Compound, Case, Method, Remark, Result
"(Zn, Si) co-doped layered hexagonal GaN with 16.7% Zn and 16.7% Si on the cation sites, layers held flat", "zero pressure, one Ga₃₂Zn₈Si₈N₄₈ SQS", LDA, not checked against measurements, a-axis lattice constant 3.254 angstrom; c-axis lattice parameter 4.598 angstrom
bare W(110), "reaction C6H6N* + H2O → aniline + OH* at a full inhibitor layer of aniline (bound by aniline → C6H6N* + ½ H2; 2.0 per nm²), 1.48 nm² cell, gas at 10 Pa", transition-state theory on optB88-vdW//r2SCAN+rVV10, r2SCAN+rVV10 missed its lab check on layers' densities and losses; a higher saddle may lie on the way; includes a rearrangement of the surface; the saddle covers only part of the step; the top comes before the co-reactant splits, "log10(net TOF / s⁻¹) at 150 °C, without competing reactions -7.5; log10(net TOF / s⁻¹) at 250 °C, without competing reactions -4.6; log10(net TOF / s⁻¹) at 350 °C, without competing reactions -2.6; log10(net TOF / s⁻¹) at 450 °C, without competing reactions -1.2"
bare m-ZrO₂(1̄11) surface, "Ru atom (bonded to 10 C) of intact adsorbed Ru(EtCp)2, surface coverage 0.75 nm⁻²", r2SCAN+rVV10, -, minimum bond distance r_min(Ru–C) 2.15 angstrom; maximum Ru–C bond length 2.21 angstrom; height h above the top non-H atom of the adsorbate-free slab 3.5 angstrom
Si₃H₈* + Cl* → SiH₃SiH₂SiH₂* + HCl* on Si-terminated CoSi₂(111), -, RPBE//rev-vdW-DF2, "an adsorbed state has a lower form, perhaps behind a barrier; a lower path, on which other bonds change too, may exist; a lower minimum lies just before the saddle; DFT didn't follow the whole path", activation barrier with respect to the separately adsorbed reactants 1.08 eV